At the LAK on r2SCAN geometries level, an O atom (bonded to 1 In and 2 Ga; 3.64 Å from the defect) at interstitial H (charge +1; as a hydroxyl; nearest metals Ga at 2.4 Å, Ga at 2.6 Å, In at 2.6 Å, Ga at 2.8 Å and Ga at 2.9 Å) in amorphous InGaZnO_x (In/Ga/Zn molar ratio 1/4/1) (remark: such values missed their lab check; a learned potential made the glass; includes a lasting rearrangement of the glass) shows a quadrupole coupling C_Q of ¹⁷O of 6.48 MHz.
At the HISS level, one N atom replacing one O atom in a-InGaZnO4 at a reduced density of 5.53 g/cm³ (oxygen position formerly bound to gallium (1.86 Å), zinc (1.96 Å) and indium (2.11 Å)) (remark: a learned potential made the glass; not checked against measurements, and a related check on crystals missed; a single hole may be bound too weakly; one site in one model) shows an effective correlation energy U of 0.64 eV.
At the HSE06 (partly with r2SCAN force constants) + T-matrix and Boltzmann transport level, vanadium replacing Ge in zinc-blende Ge0.5Si0.5 in F-43m (modeled as ordered, 1 x 10^20 defects per cm^3 of charge -1 and 2 unpaired spins, ignoring phonon scattering by free carriers, within the RTA at 300 K) (remark: the same calculation in r2SCAN missed its lab check on dopants that give free carriers; leaves out scattering by the defect's spin or reorientation; from a small supercell, whose images affect the defect strongly; the real, disordered material conducts heat much less well) shows a phonon frequency (below which 50% of the heat is carried) of 1.7 THz and a phonon mean free path (below which 50% of the heat is carried) of 600 nm.
According to r2SCAN+rVV10, Ce-doped monoclinic ZrO2 (P21/c, 12.5% of cation sites) with the dopants successively filling adjacent cation planes perpendicular to the a axis of the polar phase (unstrained Zr28Ce4O64 supercell) has a monoclinic angle of 98.6 degrees and a volume per cation site of 35.90 Å³.